DFT results

Compound; Space group; System; Theory; Remark; Formation enthalpy [eV]
hexagonal SrMg₃Ag₂; P6/mmm; neutral V_Sr defect, 36 atoms per supercell, pure elements as reference; DFT (PBEsol); -; 2.67
SrYO; P-1; neutral Sr vacancy (12-fold site), 36-atom cell, from the pure elements; DFT (PBEsol); -; 1.07
monoclinic HfTa₄Nb₂C₇; C2/m; neutral V_C defect (next to 2 Hf, 1 Nb and 3 Ta), 28 atoms per supercell, pure elements as reference; r2SCAN+D3(BJ)-ATM; -; 1.10
monoclinic SrMg₄In₈; C2/m; neutral Mgᵢ defect, 26 atoms per supercell, pure elements as reference; MACE-MPA-0 (machine-learned potential); -; 0.68
monoclinic MgTi₅Ni₆; C2/m; neutral Mg_Ti defect (site 3 of 3), 24 atoms per supercell, pure elements as reference; PET-OMat-S (machine-learned potential); -; -0.09
Li3CuCl4; R3m; neutral Cl vacancy (site 3 of 4), 32-atom cell, from the pure elements; HSE06 hybrid DFT; doubtful: it includes the strain energy of another functional's geometry; 4.79
orthorhombic La₅Ru₂Au; Fmmm; neutral V_Ru defect, 32 atoms per supercell, pure elements as reference; HSE06 hybrid DFT; doubtful: it includes the strain energy of another functional's geometry; 1.22
Sb₆S₄Te₅; -; neutral Te_S defect (site 1 of 4) in a sheet, 30 atoms per supercell, pure elements as reference; DFT-LDA; doubtful: it includes the strain energy of another functional's geometry; 0.21